DFT results

Compound & Space group & Case & Functional & Remark & Result \\
\hline
K3Mg3Mn2Zn7P9 & No. 156 & - & r²SCAN & - & crystal density 3.46 g/cm^3; energy above the lowest-energy combination of other phases 11 meV atom⁻¹; crystal binding energy relative to isolated atoms 2.85 eV/atom \\
Y3InN4 & No. 194 & - & r²SCAN & - & theoretical lowest direct bandgap 1.11 eV \\
MgMn2Zn & F-43m & (331) surface & r²SCAN & - & surface energy 1.36 J/m^2 \\
MgAl2SiN4 & No. 31 & - & HSE06 & - & heat of formation -1.38 eV/atom \\
Mn3MoN4 & Pmn21 & - & r²SCAN & - & heat of formation -0.58 eV/atom \\
Hg3AsSe4Br & No. 186 & (0001) surface plane & r2SCAN+rVV10 & - & surface energy 0.26 J/m^2 \\
Gd3InO6 & No. 148 & - & r²SCAN & not an altermagnet & degree of spin polarisation of a current flowing in the best direction 0.00 %; maximum altermagnetic splitting ΔE_max 0.00 eV; mean altermagnetic band splitting 0.000 eV \\
BiNi2TiO6 & No. 5 & - & r2SCAN+U+rVV10 & - & net magnetic moment μ 0.00 μ_B/atom \\
Ni2MoO5 & P1 & - & r2SCAN+U & - & cell volume per atom 10.7 Å³ per atom \\
MoAl5 & No. 182 & - & r²SCAN & - & shear modulus 106 GPa; E-modulus 251 GPa \\
Cs2PbFeI5F & No. 8 & - & r2SCAN+U & - & cell volume per atom 39.2 Å³ per atom \\
Th2Mn3Al & No. 166 & (02-21) surface plane & r²SCAN & - & surface energy 1.40 J/m^2 \\